Simulation summary

formula & space group & theory & formation energy [eV per atom] \\
\hline
InGaS$_3$ & No. 155 & PBE & -0.5 \\